First-principles data

| crystal | theory | result |
|---|---|---|
| the gas-phase reaction AlH3(NEtMe2) → AlH(NEtMe2) + H2 | PBE0-D3(BJ) | imaginary frequency of the transition state (absolute value) 1224 cm⁻¹; shortest Al-H distance in the transition state (breaking bond) 1.608 Å; longest Al-H distance in the transition state (breaking bond) 1.810 Å; rTS(H-H, forming) 1.202 Å |
| gas-phase reaction HfCl3(NHiPr) → HfCl3(NH2) + propene | PBE0-D3(BJ) | imaginary frequency of the transition state (absolute value) 1493 cm⁻¹; internuclear distance of the partially broken C-H bond in the activated complex 1.246 Å; internuclear distance of the partially broken N-C bond in the activated complex 2.364 Å; transition-state N-H bond length (bond being formed) 1.586 Å |
| the gas-phase reaction Ta(OMe)5 + SiH4 → TaH(OMe)4 + SiH3(OMe) | PBE0-D3(BJ) | imaginary frequency of the transition state (absolute value) 182 cm⁻¹; internuclear distance of the partially broken Si-H bond in the activated complex 1.612 Å; internuclear distance of the partially broken Ta-O bond in the activated complex 2.122 Å; transition-state Ta-H bond length (bond being formed) 2.011 Å; transition-state O-Si bond length (bond being formed) 1.883 Å |
| gas-phase reaction MoBr4 + NH3 → MoBr3(NH2) + HBr | PBE0-D3(BJ) | imaginary frequency of the transition state (absolute value) 500 cm⁻¹; internuclear distance of the partially broken N-H bond in the activated complex 1.661 Å; internuclear distance of the partially broken Mo-Br bond in the activated complex 2.899 Å; transition-state Br-H bond length (bond being formed) 1.513 Å; transition-state Mo-N bond length (bond being formed) 1.979 Å |